Task: estimate the TASK on r2SCAN geometries result for R3m-phase InGaZnO4 doped on the Ga site at W/(W + Ga) = 25 at.% (3.1×10²¹ W atoms/cm³) (crystalline, separate Ga and Zn layers, periodic dopants (q = 0, site sym. m), undoped r2SCAN cell, w/o SOC) (remark: not checked against measurements; another form is close in energy, and other methods may prefer it; dopant states pin the Fermi level, so the carrier count is an estimate).
Answer: εF − εc 0.850 eV

Task: estimate the TASK on r2SCAN geometries result for ZnO (P63mc) with Br on 6.25% of the O sites (2.6×10²¹ cm⁻³) (periodic array of neutral dopants, at the undoped r2SCAN lattice, no spin-orbit coupling) (remark: not checked against measurements; the Fermi level is uncertain).
Answer: εF − εc 1.625 eV